DFT results

Calculations on CsAu$_2$As [Imma] with r²SCAN yield a net magnetic moment of 0.00 μB/atom.
Calculations on Li$_2$CoTcO$_4$ [Cm] with r2SCAN+U yield a net magnetic moment of 0.00 μB/atom.
With r2SCAN+rVV10, we obtain for KCuTiI6 [R3] a net magnetic moment of 0.00 μB/atom.
Calculations on RhPtGe [P-62m] with r²SCAN yield a net magnetic moment of 0.00 μB/atom.
With r²SCAN, we obtain for K$_3$NbH$_6$ [P2$_1$/c] a net magnetic moment of 0.00 μB/atom.
Calculations on Ta$_3$Si [I-4] with r²SCAN yield a net magnetic moment of 0.00 μB/atom.
With r2SCAN+U, we obtain for NiSeO$_3$ [Pnma] a net magnetic moment of 0.00 μB/atom.
Calculations on LiBe$_2$FeO$_4$ [I2$_1$2$_1$2$_1$] with r2SCAN+U yield a net magnetic moment of 0.00 μB/atom.
Calculations on LiF with GGA-PBE yield a net magnetic moment of 0.00 μB/atom.
Calculations on tetragonal LiYbF$_4$ with r2SCAN+rVV10 (remark: the magnetic order is undecided) yield a net magnetic moment of 0.17 μB/atom.
With r²SCAN, we obtain for tetragonal PrAg5Zn [I-4m2] (remark: 4f moments left out) a net magnetic moment of 0.00 μB/atom.
Calculations on Na4NiPd3F12 [R3] with r2SCAN+U yield a net magnetic moment of 0.00 μB/atom.
With r²SCAN, we obtain for AcMg$_3$P$_3$ [P6$_3$/mmc] a net magnetic moment of 0.00 μB/atom.
Calculations on GdW3(CN)N4 [Cm] with r²SCAN yield a net magnetic moment of 0.69 μB/atom.
With r2SCAN+rVV10, we obtain for monoclinic ordered Rb0.5K1.5PtC2 [P21/m] a net magnetic moment of 0.00 μB/atom.
Calculations on Li3MnF5 [P21] with GGA-PBE yield a net magnetic moment of 0.00 μB/atom.